{"formula": "CH3OH* → CH2OH* + H* on Rh(111) precovered with 11.9 O/nm²", "case": "supercell area of 1.01 nm²", "xc": "optB88-vdW//rev-vdW-DF2", "remark": "the same calculation in rev-vdW-DF2 missed its lab check on clean surfaces' barriers; the barrier may be too high, as the path starts above the reactants' lowest state; any barrier to entering the layer is left out", "energy of the transition state relative to the gas-phase reactant [eV]": 0.29}
{"formula": "reaction Ru(C2H5)Cp(CO)2* → Ru(cyclo[CCHCHCHCH])(C2H5)(CO)2* + H* on Ru(10-15) precovered with 8.9 CO per nm²", "case": "supercell area of 1.69 nm²", "xc": "RPBE//rev-vdW-DF2", "remark": "the barrier may be far too high, as the path may not begin at the reactant's lowest pose; any barrier to entering the layer is left out", "energy of the transition state relative to the gas-phase reactant [eV]": 3.24}
{"formula": "splitting of surface-bound CH3CH2I into surface-bound C2H5 and I on the iridium (111) surface already carrying 1.9 ethylcyclopentadienyl ligands per square nanometer", "case": "supercell area of 1.61 nm²", "xc": "r²SCAN+rVV10//rev-vdW-DF2", "remark": "the same calculation in rev-vdW-DF2 missed its lab check on clean surfaces' barriers; any barrier to entering the layer is left out; further bonds break past the saddle", "energy of the transition state relative to the gas-phase reactant [eV]": -0.76}
{"formula": "bond-breaking step HCHO* → HCO* + hydrogen adatom on molybdenum (110) with a preadsorbed PF3 density of 3.6 nm⁻²", "case": "supercell area of 1.12 nm²", "xc": "r²SCAN+rVV10//rev-vdW-DF2", "remark": "the same calculation in rev-vdW-DF2 missed its lab check on clean surfaces' barriers; any barrier to entering the layer is left out", "energy of the transition state relative to the gas-phase reactant [eV]": -2.22}